{"formula": "SnBi2Te4", "sg": "R-3m, #166", "xc": "vdW-DF-cx", "exfoliation energy per unit area [meV/Å^2]": 23.3, "monolayer ionization potential [eV]": 5.144, "net magnetic moment per unit area of a freestanding monolayer [μB per nm²]": 0, "calculated monolayer Eg,dir − Eg [eV]": 0.17, "calculated bulk-to-monolayer band-gap widening [eV]": 0.44}
{"formula": "BTe", "sg": "P63/mmc, #194", "xc": "r2SCAN+rVV10", "exfoliation energy per unit area [meV/Å^2]": 17.4, "exfoliation energy without dispersion correction [meV/Å^2]": 2.53}
{"formula": "VS2Cl2", "sg": "P-1, #2", "xc": "r2SCAN+D4", "exfoliation energy per unit area [meV/Å^2]": 12.2}
{"formula": "TiMnSe4", "sg": "P2/m, #10", "xc": "r2SCAN+rVV10", "exfoliation energy per unit area [meV/Å^2]": 20.7}